Calculated properties

Calculations on As2 P1 Sn1 in R3m, rhombohedral with HISS yield an electronic DOS in a window of about ±0.2 eV centered on the Fermi energy of 0.291 states/eV per atom and a ⟨v_F⟩ of 7.048 10⁵ m/s.
Calculations on TaCu3 in Fm-3m with DFT (PBEsol) yield an electronic DOS in a window of about ±0.2 eV centered on the Fermi energy of 0.362 states/eV per atom, a ⟨v_F⟩ of 4.496 10⁵ m/s, a VRH shear modulus G of 51.94 GPa, a Hill-averaged Young's modulus of 143.1 GPa and a VRH Poisson's ratio of 0.378.
With HSE06 hybrid DFT, we obtain for Hf2 In1 Te4 in P2/m, monoclinic (+1% uniaxial deformation along [010]) an electronic DOS in a window of about ±0.2 eV centered on the Fermi energy of 0.324 states/eV per atom, an E(ε) − E(0) of 0.602 meV atom⁻¹ and a uniaxial stress (tension positive) of 0.601 GPa.
With HSEsol, we obtain for Ga5 Mg1 Pt4 in Cm, monoclinic (+1% uniaxial deformation along [001]) an electronic DOS in a window of about ±0.2 eV centered on the Fermi energy of 0.213 states/eV per atom, an E(ε) − E(0) of 0.764 meV atom⁻¹ and a uniaxial stress (tension positive) of 1.449 GPa.
Calculations on Au2 C1 Ca4 N1 Rh2 in I4/mmm, tetragonal (in the unit cell of Sr4Rh2Au2CN) with r²SCAN+SOC yield an electronic DOS in a window of about ±0.2 eV centered on the Fermi energy of 0.311 states/eV per atom.
Calculations on Bi2 O3 Sb2 in R-3m, rhombohedral with vdW-DF3-opt2 yield an electronic DOS in a window of about ±0.2 eV centered on the Fermi energy of 0.156 states/eV per atom.
With DFT (PBEsol), we obtain for Mg1 Mo1 Zr2 in P4/mmm, tetragonal an electronic DOS in a window of about ±0.2 eV centered on the Fermi energy of 0.937 states/eV per atom and a ⟨v_F⟩ of 3.318 10⁵ m/s.
Calculations on P5 Ti1 Y4 in I4/m, tetragonal with DFT (PBEsol) yield an electronic DOS in a window of about ±0.2 eV centered on the Fermi energy of 0.279 states/eV per atom.
With r²SCAN+D3(BJ), we obtain for S2 Se2 Sn3 Te2 in P3m1, trigonal an electronic DOS in a window of about ±0.2 eV centered on the Fermi energy of 0.214 states/eV per atom.
Calculations on F6 Ti1 Y1 in Fm-3m, cubic with DFT-LDA yield an electronic DOS in a window of about ±0.2 eV centered on the Fermi energy of 0.885 states/eV per atom, a spin polarisation near the Fermi level of 100 % and a largest single-site spin moment (m_max) of 0.690 μB.
Calculations on hcp Fe with WC yield an electronic DOS in a window of about ±0.2 eV centered on the Fermi energy of 1.173 states/eV per atom and a ⟨v_F⟩ of 3.698 10⁵ m/s.
Calculations on In5 Pd1 Y3 in P-62m, hexagonal with DFT (PBEsol) yield an electronic DOS in a window of about ±0.2 eV centered on the Fermi energy of 0.310 states/eV per atom, a VRH shear modulus G of 48.43 GPa, a Hill-averaged Young's modulus of 120.7 GPa, an elastic tensor component C11 of 134.6 GPa, an elastic tensor component C12 of 48.58 GPa and an elastic tensor component C13 of 55.78 GPa.
With HSE06 hybrid DFT, we obtain for V3Cr2Al in P4/mmm an electronic DOS in a window of about ±0.2 eV centered on the Fermi energy of 0.321 states/eV per atom.
With vdW-DF3-opt1, we obtain for Al5 Ir1 Mo4 in P4/mmm, tetragonal an electronic DOS in a window of about ±0.2 eV centered on the Fermi energy of 0.625 states/eV per atom.
With r²SCAN+rVV10, we obtain for Br4 In1 O1 W1 in C2/m, monoclinic (biaxial ε_∥ = -1.5%, (100) plane) an electronic DOS in a window of about ±0.2 eV centered on the Fermi energy of 0.796 states/eV per atom.
With DFT-LDA, we obtain for MgRhCuZn in Pmmm an electronic DOS in a window of about ±0.2 eV centered on the Fermi energy of 0.275 states/eV per atom and a ⟨v_F⟩ of 6.547 10⁵ m/s.
Calculations on Ni4 Sc3 Zn2 in C2/m, monoclinic with HSE06 hybrid DFT yield an electronic DOS in a window of about ±0.2 eV centered on the Fermi energy of 0.366 states/eV per atom.
With BLYP, we obtain for Bi1 N1 Ni1 O1 in P4/nmm, tetragonal (at 12 gigapascals) an electronic DOS in a window of about ±0.2 eV centered on the Fermi energy of 0.242 states/eV per atom.
With BEEF-vdW, we obtain for Cu1 Hf1 Pd2 in I4/mmm, tetragonal an electronic DOS in a window of about ±0.2 eV centered on the Fermi energy of 0.403 states/eV per atom and a ⟨v_F⟩ of 5.202 10⁵ m/s.
Calculations on Ag5 Y1 in C2/m, monoclinic with TM yield an electronic DOS in a window of about ±0.2 eV centered on the Fermi energy of 0.469 states/eV per atom.
With DFT (PBEsol), we obtain for Nb1 Pt1 in Pm-3m, cubic an electronic DOS in a window of about ±0.2 eV centered on the Fermi energy of 1.475 states/eV per atom, a ⟨v_F⟩ of 4.579 10⁵ m/s and a total energy with respect to the Pmma structure of 387.8 meV atom⁻¹.
With HSE06 hybrid DFT, we obtain for Al2 Cu3 Nb1 Rh2 in P3m1, trigonal an electronic DOS in a window of about ±0.2 eV centered on the Fermi energy of 0.311 states/eV per atom.
With HSE06 hybrid DFT, we obtain for Al1 Cu4 Zn1 in C2/m, monoclinic an electronic DOS in a window of about ±0.2 eV centered on the Fermi energy of 0.217 states/eV per atom.
With r²SCAN+rVV10, we obtain for Fe1 O6 Sc2 V1 in R3, rhombohedral an electronic DOS in a window of about ±0.2 eV centered on the Fermi energy of 0.594 states/eV per atom, a spin polarisation near the Fermi level of 16.80 % and a largest single-site spin moment (m_max) of 3.708 μB.
With DFT (PBEsol), we obtain for Cu1 F4 Ga1 in P-43m, cubic (at 4 gigapascals) an electronic DOS in a window of about ±0.2 eV centered on the Fermi energy of 1.287 states/eV per atom.
Calculations on Cu2 Mg1 Mn1 N1 in P4/mmm, tetragonal with HSE06 hybrid DFT (remark: not the ground state) yield an electronic DOS in a window of about ±0.2 eV centered on the Fermi energy of 0.195 states/eV per atom, a spin polarisation near the Fermi level of -9.27 % and a largest single-site spin moment (m_max) of 3.559 μB.
Calculations on Pd1 Y3 Zn2 in P4/mmm, tetragonal (uniaxially strained by +2.4% along [001], zero transverse strain) with DFT-LDA yield an electronic DOS in a window of about ±0.2 eV centered on the Fermi energy of 0.734 states/eV per atom.
With HSE06 hybrid DFT, we obtain for CuInSe2 in R-3m an electronic DOS in a window of about ±0.2 eV centered on the Fermi energy of 0.273 states/eV per atom and a ⟨v_F⟩ of 3.858 10⁵ m/s.
Calculations on Al4 Co1 Cu1 in C2/m, monoclinic with HSE12s yield an electronic DOS in a window of about ±0.2 eV centered on the Fermi energy of 0.211 states/eV per atom.
With r2SCAN meta-GGA, we obtain for Cr1 Hf2 N4 Ti1 in Pmm2, orthorhombic (biaxial ε_∥ = +0.8%, (100) plane) an electronic DOS in a window of about ±0.2 eV centered on the Fermi energy of 0.359 states/eV per atom, a spin polarisation near the Fermi level of -2.24 % and a largest single-site spin moment (m_max) of 2.776 μB.
With revTPSS, we obtain for Ag3 Au1 Ba2 Sn4 in P-4m2, tetragonal an electronic DOS in a window of about ±0.2 eV centered on the Fermi energy of 0.525 states/eV per atom.
Calculations on Hf2 Ni1 Pt1 Si4 in Pm, monoclinic (biaxially strained by +1.5% in the (001) plane, cell otherwise fixed) with DFT (PBEsol) yield an electronic DOS in a window of about ±0.2 eV centered on the Fermi energy of 0.307 states/eV per atom, an E(ε) − E(0) of 7.817 meV atom⁻¹ and a mean biaxial stress (tension positive) of 5.460 GPa.